Task: estimate the r2SCAN+rVV10 result for the monoclinic AgZnInTe3(010) surface [Cm, #8].
Answer: IP 5.30 eV

Q: What does r²SCAN give for the tetragonal anhydrous lithium hydroxide(001) surface [P4/nmm, #129]?
A: The IP is 5.26 eV.

Task: estimate the r2SCAN+rVV10 result for the orthorhombic CaGe2O3(010) surface [Pnma, #62].
Answer: IP 5.50 eV

Q: What does r2SCAN+rVV10 give for the monoclinic CaSc2Te4(001) surface [C2/m, #12]?
A: The IP is 5.76 eV.